{"compound": "3C-SiC", "space_group": "F-43m", "system": "Cu on Si's site, 3C polytype, charge +1, spin 1, about C3v symmetry", "method": "r²SCAN on HSE06 geometries", "integrated spin density summed over all C sites [electrons]": 1.47, "integrated spin density summed over all Cu sites [electrons]": 0.43, "integrated spin density summed over all Si sites [electrons]": 0.09}